{"formula": "an O vacancy near the interface of SiO2 on the polar faces of 4H-SiC", "case": "5.3 Å into the amorphous SiO2 from interface 2, the C face, (000-1), of 4H-SiC against SiO2, at a site bonded to 2 Si", "xc": "HISS", "remark": "one site in one model; shallow levels aren't counted", "stable charge with the Fermi level at the VBM of 4H-SiC [e]": 2, "stable charge with the Fermi level at the CBM of 4H-SiC [e]": 0.00}